r²SCAN-L predicts that HfZrTiPtAu2Al3 in Pm has a calculated E_g of 0.00 eV.
r²SCAN+rVV10 predicts that Co_Ge in D03 Fe3Ge (on 1 of 8 sublattice sites) has a substitutional energy of -0.41 eV.
LDA gives monoclinic Mg2Cd4S4TeSe in #8 a hole effective mass m_h* harmonically averaged over directions of 0.259 m₀.
PBEsol gives rhombohedral Ti2RhC in #166 a formation energy per atom of -0.77 eV per atom.
HISS+SOC predicts that the (100) facet of tetragonal Mg2HgZnS4 in #121 (8.5 Å slab) has a calculated E_g of 2.99 eV.
PBEsol gives Mo_Fe (site 1 of 4) in cubic Fe13Ge3 in #221 (on 1 of 26 sublattice sites) an electronic DOS in a window of about ±0.4 eV centered on the Fermi energy of 0.931 states/eV per atom, a spin polarisation of the electronic states near the Fermi level of 8.26 %, a total spin moment per cell of 43.54 μB and a largest local magnetic moment (spin contribution) of 2.531 μB.
r2SCAN predicts that the (010) facet of monoclinic Hf2ZrTiN4 in #12 (7.9 Å slab) has an electronic DOS in a window of about ±0.2 eV centered on the Fermi energy of 0.504 states/eV per atom.
BLYP predicts that Na substituting for Ca (site 3 of 3) in breyite (CaSiO3) in P-1 (1 in 6) (remark: doubtful: it includes the strain energy of another functional's geometry) has a substitutional energy of 4.86 eV.
PET-MAD-S 1.6 (machine-learned potential) gives tetragonal Zn4SSeTe2 in #121 a G_Hill of 27.18 GPa, a Young's modulus (Voigt–Reuss–Hill average) of 70.01 GPa, an elastic modulus C11 of 78.52 GPa, an elastic modulus C12 of 43.25 GPa, an elastic modulus C13 of 43.58 GPa and an elastic modulus C33 of 77.83 GPa.
LDA predicts that the (010) surface of ZnP2 in Pna21 (10.2 Å film) has an electron work function of 4.89 eV.
HSE06 gives the (100) facet of monoclinic Ta3NbV in #12 (19.8 Å slab) an electronic DOS in a window of about ±0.2 eV centered on the Fermi energy of 1.071 states/eV per atom.
r2SCAN predicts that Cd_In in orthorhombic CaZnIn in #62 (on 1 of 8 sublattice sites) has an electronic DOS in a window of about ±0.4 eV centered on the Fermi energy of 0.393 states/eV per atom.
r²SCAN+rVV10 gives Fe_Cd in α-CdP2 (on 1 of 8 sublattice sites) a total spin moment per cell of 4 μB and a largest local magnetic moment (spin contribution) of 3.270 μB.
LDA predicts that a neutral Sb vacancy in Ga4P3Sb in I-42m (32-atom cell) (remark: doubtful) has a total spin moment per cell of 0.000 μB and a largest local magnetic moment (spin contribution) of 0.000 μB.
EV93 gives the (11-20) surface of La2CoAlO6 in R-3 (5.4 Å film) (remark: doubtful) a VBM depth below vacuum of 4.51 eV.
MACE-MPA-0 (machine-learned potential) gives S_Te in trigonal HgZn3Se3Te in #156 (on 1 of 4 sublattice sites) a substitutional energy of -0.54 eV.
r2SCAN predicts that the (110) facet of orthorhombic CoSn4 in #68 (10.9 Å slab) (remark: doubtful) has a specific surface energy of 0.65 J m⁻².
SevenNet-l3i5 (machine-learned potential) gives N_i^{×} in tetragonal TiIr2In in #123 (supercell size: 32 atoms, reference: pure elements) a ΔE_f of 0.05 eV.
optB88-vdW predicts that V_S^{×} in hexagonal Ti4SiC2S in #187 (32-atom host supercell) has an electronic DOS in a window of about ±0.4 eV centered on the Fermi energy of 0.451 states/eV per atom.
r2SCAN predicts that Ag_Hg in monoclinic CdHgZnS3 in #4 (on 1 of 6 sublattice sites) has a substitutional energy of 1.01 eV.
LDA predicts that V_Te^{×} (site 1 of 8) in monoclinic MgCd5Hg2Te8 in #6 (supercell size: 32 atoms, reference: pure elements) (remark: doubtful: the cell isn't fully relaxed) has a ΔE_f of 0.93 eV.
LDA+U gives the (010) facet of monoclinic Mg5VO6 in #12 (9.0 Å slab) (remark: doubtful: it includes the strain energy of another functional's geometry) a specific surface energy of 2.71 J m⁻².
In experiments on bulk HfZr2 (phase not stated), the band gap is 0 eV (a metal, no gap). HISS gives the (10-10) facet of hexagonal HfZr2 in #191 (12.9 Å slab) a calculated E_g of 0.00 eV.
HSE06 predicts that the (0001) facet of hexagonal RhAl3 in #194 (15.5 Å slab) has an electronic DOS in a window of about ±0.2 eV centered on the Fermi energy of 0.407 states/eV per atom.